{"compound": "gaseous AlMe2(SiMe3)", "system": "name: dimethyl(trimethylsilyl)aluminium", "method": "binary-encounter-Bethe (BEB) theory on G0W0 levels//ωB97X-D3(BJ)", "remark": "not checked against measurements", "electron-impact ionization rate coefficient (Maxwellian electrons, kT = 2 eV) [m³/s]": 7.8e-16, "electron-impact ionization rate coefficient (Maxwellian electrons, kT = 3 eV) [m³/s]": 5.9e-15, "electron-impact ionization rate coefficient (Maxwellian electrons, kT = 5 eV) [m³/s]": 3.6e-14, "electron-impact ionization rate coefficient (Maxwellian electrons, kT = 10 eV) [m³/s]": 1.8e-13}
{"compound": "amorphous Ga-Zn mixed oxide with a molar Ga-to-Zn ratio of 2:1", "system": "metal with a share of the trapped electrons at an O vacancy holding one H (charge -1; with two electrons trapped on metals)", "method": "HSE06 ΔSCF on r2SCAN geometries", "remark": "not checked against measurements; a learned potential made the glass; without the cell's charged background, about 0.2 eV higher per unit of positive charge; some sites may ionize in a larger cell; some sites include a lasting rearrangement of the glass", "core-level Zn 2p binding-energy shift (relative to its element's mean in the defect-free film, mean over 11 sites where that is Zn) [eV]": -0.16, "core-level Zn 2p binding-energy shift (relative to its element's mean in the defect-free film, lowest of 11 sites where that is Zn) [eV]": -0.77, "core-level Zn 2p binding-energy shift (relative to its element's mean in the defect-free film, highest of 11 sites where that is Zn) [eV]": 0.28}